Within optB86b-vdW, Zr6C5 in C2/m is found to have a DOS near E$_F$ (about ±0.4 eV) of 0.288 states/eV per atom. Within BEEF-vdW, Al$_2$P in C2/m, monoclinic is found to have a DOS near E$_F$ (about ±0.4 eV) of 0.401 states/eV per atom. TaAu$_4$ in I4/m, tetragonal was studied in r²SCAN, where its DOS near E$_F$ (about ±0.4 eV) equals 0.612 states/eV per atom. LaGaAl3 in Fmm2 was studied in PBEsol+SOC, where its DOS near E$_F$ (about ±0.4 eV) equals 0.464 states/eV per atom. Zr$_2$HfNbSe$_8$ in C2/m, monoclinic (+2% biaxial strain in the (100) plane, other dimensions held) was studied in r²SCAN, where its DOS near E$_F$ (about ±0.4 eV) equals 0.362 states/eV per atom. PbSi$_6$C$_2$Ge$_5$ in R3m, rhombohedral was studied in optB88-vdW, where its DOS near E$_F$ (about ±0.4 eV) equals 0.079 states/eV per atom. Sn$_5$Ge$_4$Si in I$\bar{4}$, tetragonal was studied in GAM, where its DOS near E$_F$ (about ±0.4 eV) equals 0.061 states/eV per atom and its energy relative to the composition-weighted average of Ge$_9$Si and Sn$_9$Si in their I$\bar{4}$ forms equals 30.26 meV per atom. Li2HfZn2In in I4/mmm was studied in HSE06, where its DOS near E$_F$ (about ±0.4 eV) equals 0.351 states/eV per atom.